DFT results

Ti3Co3GeSi2 in P-62m, No. 189 / MACE-MPA-0 (machine-learned potential) / lowest optical phonon at the zone centre (negative if imaginary): 97.62 cm⁻¹
Li2MnCoP2 in P-4m2, No. 115, +1% biaxial strain in the (001) plane / DFT-PBEsol / lowest optical phonon at the zone centre (negative if imaginary): 234.6 cm⁻¹